First-principles data

compound	symmetry	theory	D(E) averaged from about 0.4 eV below to about 0.4 eV above E$_{F}$ [states/eV per atom]
CuPdAu$_{7}$	P-31m	r²SCAN	0.327